Calculated properties

Compound	System	Theory	Remark	Result
the reaction Ru(Me-amd)* → Ru* + Me-amd* on Ru(10-15)	Me-amd: N,N'-dimethylacetamidinate	rev-vdW-DF2	this method missed its lab check; no saddle was found on the path	energy of the proposed path's top above the adsorbed reactant 0.25 eV
perovskite CaTiO3 with 2 Al for Ti and 1 O vacancy in 8 formula units	lowest arrangement found, stress-free, space group P1, pseudocubic axes a ≤ b ≤ c	DFT-PBEsol	the same calculation in r2SCAN+rVV10 missed its lab check; the cell is polar, so this may be a frozen ferroelectric's response	soft-mode frequency along a 123 cm-1; soft-mode frequency along b 133 cm-1; soft-mode frequency along c 52 cm-1; soft-mode share of the ionic permittivity along a 0.16; soft-mode share of the ionic permittivity along b 0.12; soft-mode share of the ionic permittivity along c 0.39
gas-phase dissociative ionization e⁻ + InH2(OSiMe3) → InH2 + OSiMe3⁺ (rearranged) + 2 e⁻	-	ωB97M-V//ωB97X-D3(BJ)	not checked against measurements	thermochemical threshold energy at 0 K 10.06 eV
gas-phase reaction Se(SiH3)2 → Se(SiH3) + SiH3	-	ωB97M(2)//PBE0-D3(BJ)	-	bond dissociation enthalpy at 298 K 324.7 kJ/mol